Calculated properties

| crystal | functional | result |
|---|---|---|
| FePd(001) on MgO(100) | r2SCAN+rVV10 | d_min (film–substrate) 2.53 Å; interface dipole potential 1.35 eV |
| Ag3Sn(001) on ZnSb2O6(100) | r2SCAN+rVV10 | d_min (film–substrate) 2.09 Å; interface dipole potential -1.95 eV |
| Pnma Co2Si(001) on Fm-3m K2Te(111) | r2SCAN+rVV10 | d_min (film–substrate) 2.55 Å; interface dipole potential 3.28 eV |
| Pm-3m TbHg(100) on Fm-3m MgO(100) | r2SCAN+rVV10 | d_min (film–substrate) 2.43 Å; interface dipole potential 2.04 eV |
| α-W(110) on HfSiO4(110), lattice match 2 | r2SCAN+rVV10 | d_min (film–substrate) 2.06 Å; interface dipole potential 0.457 eV |
| MgO(100) on PdP2O6(010) | r2SCAN+rVV10 | d_min (film–substrate) 2.11 Å |
| TbHg(100) on SrO(100) | r2SCAN+rVV10 | d_min (film–substrate) 2.33 Å; interface dipole potential 2.97 eV |
| P63/mmc PtSb(10-10) on Fm-3m NaH(100), fit 2 | r2SCAN+rVV10 | d_min (film–substrate) 1.89 Å; interface dipole potential 1.14 eV |
| RhSi(100) on ZnSb2O6(100) | r2SCAN+rVV10 | d_min (film–substrate) 1.63 Å; interface dipole potential -1.97 eV |
| P63/mmc Zr(10-10) on Fm-3m CaO(100) | r2SCAN+rVV10 | d_min (film–substrate) 2.20 Å; interface dipole potential 3.08 eV |
| KMgF3(100) on cubic C(100), lattice match 2 | r2SCAN+rVV10 | d_min (film–substrate) 1.39 Å |
| FeCo(110) on ZnSe(110) | r2SCAN+rVV10 | d_min (film–substrate) 2.33 Å; interface dipole potential 0.827 eV |
| LaZn5(11-21) on monoclinic ZrO2(11-1) | r2SCAN+rVV10 | d_min (film–substrate) 2.06 Å; interface dipole potential -0.00829 eV |
| Pm-3m PdCu3(100) on F-43m CuI(100), fit 2 | r2SCAN+rVV10 | d_min (film–substrate) 2.43 Å; interface dipole potential -0.934 eV |
| In(001) on ZnGa2S4(100) | r2SCAN+rVV10 | d_min (film–substrate) 2.63 Å; interface dipole potential -1.38 eV |
| Si(110) on Bi2SiO5(100), lattice match 4 | r2SCAN+rVV10 | d_min (film–substrate) 1.64 Å; interface dipole potential -0.314 eV |
| hexagonal C(0001) on SnF4(001) | r2SCAN+rVV10 | d_min (film–substrate) 2.94 Å; interface dipole potential -2.97 eV |
| Ta5N6(0001) on PbSb2O6(11-20), lattice match 3 | r2SCAN+rVV10 | d_min (film–substrate) 1.81 Å; interface dipole potential -2.00 eV |
| LiPd(10-11) on AlGaN2(100) [wurtzite (11-20)], lattice match 3 | r2SCAN+rVV10 | d_min (film–substrate) 1.88 Å; interface dipole potential -1.01 eV |
| YPt2(111) on K3Sb(0001) | r2SCAN+rVV10 | d_min (film–substrate) 2.80 Å; interface dipole potential 3.58 eV |
| Fm-3m VH2(111) on F-43m AlSb(111)B | r2SCAN+rVV10 | d_min (film–substrate) 1.78 Å; interface dipole potential -0.531 eV |
| Mo(110) on ScPO4(100), lattice match 2 | r2SCAN+rVV10 | d_min (film–substrate) 2.11 Å; interface dipole potential 0.460 eV |
| hexagonal MoS2(0001) on 4H SiC(0001)A | r2SCAN+rVV10 | d_min (film–substrate) 2.35 Å |
| FeCo(110) on KH(110) | r2SCAN+rVV10 | d_min (film–substrate) 1.71 Å; interface dipole potential 4.66 eV |
| MoB(001) on MgF2(100) | r2SCAN+rVV10 | d_min (film–substrate) 2.22 Å; interface dipole potential -0.172 eV |
| Pd2Si(10-10) on cubic C(110), lattice match 3 | r2SCAN+rVV10 | d_min (film–substrate) 1.94 Å |
| Fd-3m YPt2(110) on F-43m AlSb(110) | r2SCAN+rVV10 | d_min (film–substrate) 2.41 Å; interface dipole potential -0.0565 eV |
| BaMoO3(100) on AlSb(100) | r2SCAN+rVV10 | d_min (film–substrate) 1.81 Å; interface dipole potential -1.54 eV |
| Ir(100) on BaSnO3(100) | r2SCAN+rVV10 | d_min (film–substrate) 2.24 Å; interface dipole potential 2.06 eV |
| Ti5Se4(110) on NaCl(100) | r2SCAN+rVV10 | d_min (film–substrate) 2.87 Å; interface dipole potential 0.933 eV |
| PtIn2(111) on ZnSe(111)B, lattice match 3 | r2SCAN+rVV10 | d_min (film–substrate) 2.56 Å; interface dipole potential -0.442 eV |
| HgIn(01-12) on Si(100) | r2SCAN+rVV10 | d_min (film–substrate) 2.57 Å; interface dipole potential -1.09 eV |